Computed values

| crystal | space group | method | states at the Fermi level [per eV per atom] |
|---|---|---|---|
| La2Pd4AuZn3 | P-4m2 | r2SCAN meta-GGA | 0.46 |
| Ca2PdRuO6 | C2/m | r2SCAN meta-GGA | 0.11 |
| Ra2AmIrO6 (radium americium iridium oxide) | Fm-3m, cubic | r2SCAN meta-GGA | 0.22 |
| Mg3Rh2Ag | P4/mmm | r2SCAN meta-GGA | 0.30 |
| ordered Mg1.5Zn3.5Al | R-3m, rhombohedral | r2SCAN meta-GGA | 0.24 |
| Sc5Ga2Bi2 | Cmce | r2SCAN meta-GGA | 0.35 |
| Sr3Ga9Al2 | Immm | r2SCAN meta-GGA | 0.35 |
| Y3Mg3Zn2Al intermetallic | P-62m, hexagonal | r2SCAN meta-GGA | 0.71 |